Calculated properties

- a-InGaZnO4 (cooling rate 270 K/ps), Zn atom (neighbours O at 1.94, 1.97, 1.99 and 2.04 Å; nearest metal Ga at 2.80 Å; 5.52 Å from the defect) at an O vacancy holding one H (charge 0; as H on metal; the missing O was bonded to 1 In, 1 Ga and 2 Zn; nearest metals Ga at 1.9 Å, Zn at 2.4 Å, Zn at 2.5 Å, In at 2.9 Å and Ga at 3.4 Å): HSE06 on r2SCAN geometries (remark: not checked against measurements; a learned potential made the glass; the isotropic part lacks core polarization; this form is never the stable one in HSE06) ⁶⁷Zn isotropic hf coupling -2.6 MHz, principal ⁶⁷Zn hyperfine coupling constant of smallest magnitude 1.5 MHz, ⁶⁷Zn HFC tensor principal value of intermediate magnitude -4.2 MHz, principal ⁶⁷Zn hyperfine coupling constant of largest magnitude -5.0 MHz